Simulation summary

bixbyite In₂O₃, indium-site sodium, C2 geometry, q = 0 by r2SCAN → ⟨d(Na–O)⟩ over 6 O neighbors of the defect Na 2.247 Å, O–O bond length at the defect 1.508 Å, net spin magnetic moment 0 μB